| crystal | space group | case | method | remark | surface formation energy [J m-2] |
|---|---|---|---|---|---|
| CN3Nb2V2 | P3m1 | (11-20) facet, 4.3 Å thick layer | r2SCAN+D3(BJ) | doubtful: it includes the strain energy of another functional's geometry | 3.2 |
| SrAgAl2Si | Imm2 | (010) surface, 10.9 Å film | PET-MAD-S 1.6 (machine-learned potential) | - | 1.0 |
| CrGeO4 | I41md | (110) facet, 8.8 Å thick layer | r2SCAN meta-GGA | - | 1.3 |
| Al6MnSi2 | P-62m | (10-10) facet, 5.9 Å thick layer | PBEsol+SOC | - | 1.1 |
| GeIn4S3 | Pmmn | (100) facet, 13.9 Å thick layer | r2SCAN+SOC | doubtful: it includes the strain energy of another functional's geometry | 0.3 |
| MgS2SeZn2 | Imm2 | (010) facet, 11.8 Å thick layer | r2SCAN+D3(BJ)-ATM | - | 0.7 |
| CaPdY2 | P4/mmm | (110) facet, 10.0 Å thick layer | DFT-LDA | doubtful: it includes the strain energy of another functional's geometry | 0.9 |
| NbPd2 | Immm | (010) facet, 5.9 Å thick layer | DFT (PBEsol) | - | 2.7 |
| Au4CaPd2 | I4/mmm | (101) facet, 12.7 Å thick layer | r2SCAN+SOC | doubtful: it includes the strain energy of another functional's geometry | 1.2 |
| B4Co2Ta | Immm | (001) facet, 12.4 Å thick layer | r2SCAN meta-GGA | - | 2.8 |
| As3TaW | C2/m | (100) facet, 22.1 Å thick layer | HSE12s | doubtful: it includes the strain energy of another functional's geometry | 0.7 |
| CdCu2GeSSe3 | Cm | (010) facet, 4.0 Å thick layer | r2SCAN+D3(BJ) | - | 0.6 |
| AlCTi2 | R3m | (11-20) facet, 4.5 Å thick layer | r2SCAN meta-GGA | - | 2.6 |
| orthorhombic ytterbium trifluoride | - | (010) facet, 16.9 Å thick layer | DFT (PBEsol) | - | 0.5 |
| MgY2 | Cmcm | (001) facet, 5.4 Å thick layer | SG4 | doubtful: it includes the strain energy of another functional's geometry | 1.0 |
| CdSe4Sn3 | P4/mmm | (110) facet, 14.7 Å thick layer | optPBE-vdW | doubtful: it includes the strain energy of another functional's geometry | 0.3 |